Computed values

1. rutile SnO2 in P4_2/mnm, No. 136, H_O, charge +1, no free-carrier scattering, averaged over directions: HSE06 (partly with r²SCAN force constants) + T-matrix and Boltzmann transport (remark: the same calculation in r2SCAN missed its lab check on dopants that give free carriers; the defect's scattering is probably a little low) phononic thermal conductivity at room temperature with 1 × 10¹⁷ defects per cubic centimeter 47.7 W m⁻¹ K⁻¹, lattice thermal conductivity κL (300 K, 1e18 defects/cm³) 47.2 W m⁻¹ K⁻¹, lattice thermal conductivity at room temperature for a defect concentration of 1 × 10¹⁹ cm⁻³ 44.0 W m⁻¹ K⁻¹, lattice contribution to the thermal conductivity at room temperature with 1 × 10²⁰ defects per cm³ 31.2 W m⁻¹ K⁻¹, lattice part of the thermal conductivity at room temperature with 1 × 10²¹ defects per cm³ 12.8 W m⁻¹ K⁻¹